Calculated properties

## amorphous 10:1:1 indium-gallium-zinc oxide, In atom (bonded to 5 O; 3.34 Å from the defect) at an O vacancy with one H 3.1 Å away (charge -1; as H on metal; the missing O was bonded to 4 In; the metals nearest to the vacant site are In at 1.7 Å, In at 1.9 Å, In at 2.2 Å, In at 3.1 Å and In at 3.7 Å)
LAK on r2SCAN geometries results
remark: such values missed their lab check, which had only other elements; a learned potential made the glass; it may ionize in a larger cell; metals trap two of the electrons, and in HSE06 such forms are almost never as stable as charge +1
quadrupole coupling C_Q of ¹¹⁵In: -210 MHz